| formula | space group | case | theory | remark | result |
|---|---|---|---|---|---|
| Au$_{6}$InSn | No. 65 | - | rMS-RPBEl | doubtful: it includes the strain energy of another functional's geometry | E − E(I4/mmm ordering) 2.098 meV atom⁻¹ |
| Ag$_{2}$HgGeSOTe$_{2}$ | No. 1 | -1% biaxial strain in the (001) plane | DFT-r2SCAN | doubtful: it relaxed to a cell whose proportions differ from the given one's by over 8% | volume per atom 24.1 Å3/atom |
| MnCoNi$_{2}$ | No. 47 | +1.5% biaxial strain in the (001) plane | DFT (LDA) | - | net magnetic moment μ 0.00 Bohr magnetons per atom |
| CrWCo$_{10}$ | No. 8 | - | WC | doubtful: it includes the strain energy of another functional's geometry | E$_{f}$ 0.04 eV/atom |
| silver aluminium selenide | No. 38 | - | r²SCAN+D4 | doubtful: it includes the strain energy of another functional's geometry | E$_{f}$ -0.57 eV/atom |
| FePdB$_{2}$ | No. 74 | - | MACE-MPA-0 (machine-learned potential) | - | E$_{f}$ -0.07 eV/atom |
| YSc$_{2}$Ga$_{3}$N$_{6}$ | No. 8 | - | DFT-HSE06 | - | calculated lowest direct band-gap energy E$_{dir}$ 2.260 eV |
| Au$_{2}$SnSb | No. 123 | - | rMS-RPBEl | - | E$_{f}$ -0.15 eV/atom |
| CdSr2RhO5 | Immm | -0.75% biaxial strain in the (001) plane | DFT-r2SCAN | - | longest Cd bond length in the first coordination shell 2.939 Å; strain perpendicular to the (001) plane 0.405 % |
| Pb7S5Se2 | C2/m | - | PET-MAD-S 1.6 (machine-learned potential) | - | incompressibility 54 GPa |
| MoCrIr$_{6}$ | No. 123 | -1.5% uniaxial strain along [100] | DFT-PBEsol | - | net magnetic moment μ 0.23 Bohr magnetons per atom |
| RuIn$_{2}$ | No. 123 | - | vdW-DF-cx | - | density of states within about 0.4 eV of the Fermi energy 0.481 states/eV per atom |